crystal & symmetry & case & theory & remark & Sharvin conductance per width G$_{Sh}$/W at a Fermi-level offset of -0.2 eV [G₀/nm] & Sharvin conductance per width G$_{Sh}$/W at a Fermi-level offset of -0.1 eV [G₀/nm] & Sharvin conductance per width G$_{Sh}$/W at a Fermi-level offset of +0.1 eV [G₀/nm] & Sharvin conductance per width G$_{Sh}$/W at a Fermi-level offset of +0.2 eV [G₀/nm] \\
\hline
TiSi$_2$ & Fddd & free-standing (001) slab, 1.07 nm thick,, lattice parameters ordered a < b < c, thickness 5 atomic layers, top face covered with an ordered layer of adsorbed chlorine at 5.1 atoms/nm², [1$\bar{1}$0] transport at 300 K & DFT (r2SCAN) & not checked against measurements & 5.74 & 4.81 & 4.66 & 5.58 \\
OsSi & Pm$\bar{3}$m & free-standing (110) slab, 2.91 nm thick,, number of atomic layers: 14, T: 300 K, transport axis: [1$\bar{1}$0] & PBEsol on rescaled r2SCAN geometries & not checked against measurements & 19.0 & 17.7 & 14.1 & 13.9 \\